Computed values

1. NiAgCu₂Al₆ (space group Cm, no. 8), neutral Al vacancy (V_Al) (site 5 of 6), 30-atom cell: optB88-vdW density of states within about 0.4 eV of the Fermi level 0.227 states/eV per atom
2. TaWS₄ (space group Pmmn, no. 59): MACE-MPA-0 (machine-learned potential) (remark: doubtful: it includes the strain energy of another functional's geometry) energy of formation -0.92 eV per atom
3. TiZn6 (space group R-3m): hybrid DFT (HSE06) density of states within about 0.2 eV of the Fermi level 0.370 states/eV per atom
4. Lu₅Sn₃ (space group P6₃/mcm, no. 193): DFT (PBEsol) density of states within about 0.4 eV of the Fermi level 0.553 states/eV per atom